Computed values

When ZrGeO4 [I-4m2] is calculated with DFT-LDA, the formation energy is -2.8 eV per atom. When Mn2SrAs2 [P-3m1] is calculated with PET-OMat-S (machine-learned potential) (remark: not the ground state), the volume is 21 Å³ per atom.